First-principles data

Crystal, System, Functional, Remark, Result
a free-standing (011) film of 8 cation layers cut from monoclinic (P21/c) HfO2, bare, r²SCAN+rVV10, this method missed its lab check, "cation interlayer relaxation Δd_1,2 vs. bulk (counted from the surface inward, top and bottom averaged) -17.8 %; cation interlayer relaxation Δd_2,3 vs. bulk (counted from the surface inward, top and bottom averaged) 6.2 %; cation interlayer relaxation Δd_3,4 vs. bulk (counted from the surface inward, top and bottom averaged) -3.4 %; cation interlayer relaxation Δd_4,5 vs. bulk (counted from the surface inward, top and bottom averaged) 1.7 %"
bare Mo(110) versus amorphous Si₃N₄ with surface densities of 4.3 nm⁻² NH₂ and 4.3 nm⁻² NH, "initial uptake of Mo(CO)6 after the inhibitor CF3COOH (100 Pa; a full layer wherever it stays), precursor supplied at 10 Pa", transition-state theory on r²SCAN+rVV10 (no better than guessing on published processes), "this method missed its lab check on sticking probabilities; first steps on ideal surfaces, not a film's selectivity; one patch of a glass that a learned potential made; the limits are for a further step that takes 1 s or no time; the slab has a lower form; this approach missed its lab check on selectivity; uptake on Mo(110) is rough; uptake on Si3N4 may be too high", "lower bound on the orders of magnitude by which uptake is faster on Mo(110) than on Si₃N₄ at 150 °C -4.1; lower bound on the orders of magnitude by which uptake is faster on Mo(110) than on Si₃N₄ at 250 °C -6.3; lower bound on the orders of magnitude by which uptake is faster on Mo(110) than on Si₃N₄ at 350 °C -7.7; orders of magnitude by which uptake on Mo(110) is faster than on Si₃N₄ at 150 °C, upper limit 0.3; orders of magnitude by which uptake on Mo(110) is faster than on Si₃N₄ at 250 °C, upper limit -0.5; orders of magnitude by which uptake on Mo(110) is faster than on Si₃N₄ at 350 °C, upper limit -1.0"
"Fe–Fe pair (neutral atoms, isolated)", minimum-energy electronic state among those found, scalar-relativistic r²SCAN, -, highest occupied molecular orbital energy at a separation of 0.25 Å -5.05 eV; highest occupied molecular orbital energy at a separation of 0.3 Å -4.78 eV; highest occupied molecular orbital energy at a separation of 0.35 Å -2.58 eV; highest occupied molecular orbital energy at a separation of 0.4 Å -5.13 eV; highest occupied molecular orbital energy at a separation of 0.45 Å -5.59 eV; highest occupied molecular orbital energy at a separation of 0.5 Å -5.24 eV
perovskite (SrTiO₃)_4 cell with 1 O missing and Al occupying 2 of the Ti positions, "energetically most favorable arrangement found, stress-free cell (P4/mmm)", r²SCAN+rVV10, not checked against measurements, Δr_max(O) from the ideal site 0.13 Å
zircon-type hafnium silicate, "V_Si, spin state with total moment 1 μB for defect charge -3 and 0 μB for defect charge -4, metastable form of the defect at charge -3", r2SCAN meta-GGA, one charge is never the lowest (negative U); an unsure charge correction; this method missed its lab check, (-3/-4) level relative to the valence band maximum 1.85 eV; (-3/-4) level's depth below the conduction band minimum 4.14 eV
polar orthorhombic (Pca21) ZrO₂ with Lu on 12.5% of the cation sites and Ta on 12.5% of the cation sites, "fully relaxed Zr₂₄Lu₄Ta₄O₆₄ supercell, one special quasi-random structure", r²SCAN+rVV10, not checked against measurements, "isotropic aggregate bulk modulus, (KV + KR)/2 202 GPa; shear modulus G (VRH) 106 GPa"
the aqueous cleavage of the In-P bond of In(OH)2(H2O)-PH2 (a cluster model of InP) by HF, "3 further explicit waters, etchant at 1 mol/L, a path on which the metal first binds the new group", ωB97M-V/C-PCM//B3LYP-D4, "this method missed its lab check; the metal has fewer neighbors than in many solids, so may react far more easily than its film; the metal may hold too few waters; ωB97M-V's barriers on metals are below measured ones", "Δ‡G at 25 °C (greatest increase from the reactants or any preceding local minimum, counting those off the path) 92.6 kJ mol⁻¹; log10 of the reaction rate per bond in 1/s from the Eyring equation at 25 °C with 1 M etchant -3.4"
reaction Mo(acac)3(g) + 9 O2(g) → Mo(s) + 9 CO2(g) + 6 CO(g) + 21/2 H2(g), acac: acetylacetonate, ωB97M(2) with measured sublimation enthalpies, the same calculation in ωB97M-V missed its lab check, ΔHr at 298 K -30.33 eV
TiN(111) slab capped by a complete layer of NH in place of the next N plane, "Si atom (in C3H9Si; bonded to 3 C, and to N of the surface) of the adsorbed product of the step N-H* + SiMe3(NMe2) → N-SiMe3* + HNMe2, coverage 1.08 × 10¹⁴ cm⁻²", r²SCAN on r²SCAN+rVV10 geometries, an idealized termination; the product may have lower forms; the hole is probably overscreened in this small cell, "Q_Bader of Si (final state, incl. core-hole charge) 2.23 e; adsorbate's uptake of Bader electrons in response to core ionisation (overstates the charge transfer) 0.58"
gas-phase reaction Ge(SiH3)4 → Ge(SiH3)3 + SiH3, -, a collision-limit estimate on ωB97M-V//PBE0-D3(BJ), not checked against measurements, "log10 k∞ (s⁻¹), upper bound, 200 °C -12.8; log10 k∞ (s⁻¹), upper bound, 300 °C -7.2; log10 k∞ (s⁻¹), upper bound, 400 °C -3.3"
a-InGaZnO (In:Ga:Zn = 1:1:4), "O atom (neighbours Ga at 1.84 Å (which has 4 O), Zn at 1.93 Å (4 O), In at 2.14 Å (5 O); H at 2.13 Å; 2.13 Å from the defect) at an O vacancy holding two H (charge +1; as two H on metals; the missing O was bonded to 2 In and 2 Zn; nearest metals Zn at 2.0 Å, In at 2.0 Å, Zn at 2.2 Å, In at 2.9 Å and Ga at 3.0 Å)", LAK on r²SCAN geometries, a learned potential made the glass; the structure isn't a minimum in HSE06; this form is never the stable one in HSE06, site-projected s spin magnetisation (PAW sphere) 0.005 electrons; atomic p spin population (PAW sphere) 0.118 electrons
Ru(EtCp)2 adsorbed on Ru(0001) precovered with 0.6 (EtCp) per nm², 1.59 nm² cell, r²SCAN+rVV10//rev-vdW-DF2, the same calculation in rev-vdW-DF2 missed its lab check on clean surfaces, adsorption energy E_ads (negative = bound) -1.58 eV; change in adsorption energy relative to the clean surface (positive = weaker binding) 0.25 eV
amorphous Si₃N₄ with 4.3×10¹⁴ cm⁻² NH₂ and 4.3×10¹⁴ cm⁻² NH, "reaction [C6H4N3]* + Hf(NMe2)4 → NMe2* + [C6H4N3]Hf(NMe2)3 (Hf(NMe2)4 = tetrakis(dimethylamido)hafnium) at a full inhibitor layer of benzotriazole (bound by benzotriazole + NH2* → C6H4N3* + NH3; 3.4 per nm²), 1.16 nm² slab cell, gas phase at 10 Pa", transition-state theory on HSE06-D3(BJ)//r²SCAN+rVV10, "not checked against measurements; from a constrained structure, not a true saddle; its edge-sharing tetrahedra may be unusually reactive; one patch of a glass that a learned potential made; the slab has a lower form; with estimated vibrations", "Ea(from adsorbed state, 250 °C) in the Arrhenius rate law 3.51 eV; log10 of the surface reaction rate constant relative to the adsorbed state, k in s⁻¹, T = 250 °C -25.2; base-10 logarithm of the reactive sticking coefficient, 250 °C -38.2"
gas-phase dissociative ionization e⁻ + ZnEt(OiPr) → ZnEt⁺ + OiPr + 2 e⁻, -, PBE0-D3(BJ)//ωB97X-D3(BJ), not checked against measurements, "Eth (thermochemical, 0 K) 10.55 eV"
"InGaZnO₄ (amorphous, low density, 4.75 g/cm³)", "O atom (bonded to 2 In and 1 Zn at 1.94 to 2.09 Å), melt-quench model no. 5, without defects", HSE06 on r²SCAN geometries, such values missed their lab check; a learned potential made the glass, nuclear quadrupole coupling constant C_Q of ¹⁷O 4.16 MHz
(001)-oriented SrTiO₃/CaTiO₃ perovskite superlattice, "1 and 1 cation planes in turn, stress-free, space group Pmc21, pseudocubic axes a ≤ b", r²SCAN+rVV10, not checked against measurements; omits the quantum motion that keeps real SrTiO3 non-polar, mean polar displacement Δ_Ti along a 0.065 Å; polar displacement parallel to b averaged over titanium sites 0.065 Å; avg. Ti polar shift ∥ c 0.000 Å